Computed values

[HSE06 hybrid DFT] CaZnSn₃O₈ (space group P6₃mc, hexagonal): calculated smallest direct gap = 3.45 eV, calculated band gap including spin-orbit coupling = 3.45 eV
[a photodiode's simulation (drift-diffusion, with HSE06's gap and AMSET on r2SCAN's bands)] α-V₂O₅, wavelength: 248, thickness: 2000, diameter: 80, bias: 5, gap: HSE06, bands: semilocal: QE (λ = 248 nm) = 100 %
[r2SCAN+rVV10] ThSnS (space group P4/nmm): B_0 = 97 GPa
[PBE0] pseudowollastonite (CaSiO3) (space group C2/c): calculated smallest direct gap = 7.27 eV, density = 2.90 g/cm^3, energy above the convex hull of competing phases = 19 meV/atom [experiment: CaSiO3 (phase not stated): density = 2.915 g/cm³ (293 K)]
[Meep, on r2SCAN+U] CoTaNb₂O₅ (space group Amm2, orthorhombic): extinction ratio of the wire grid at 365 nm = 17.7 dB, WGP transmission T (λ = 365 nm) = 66 %
[r2SCAN meta-GGA] LiZr₃C₂ON (space group P4/mmm, tetragonal): atomic volume = 12.0 Å³/atom
[r2SCAN meta-GGA] HfSnO₄ (space group P2₁2₁2, orthorhombic): calculated smallest direct gap = 3.81 eV
[r2SCAN meta-GGA] Ge4TeO11 (space group P-1), (100) surface: surface energy σ = 1.05 J m⁻²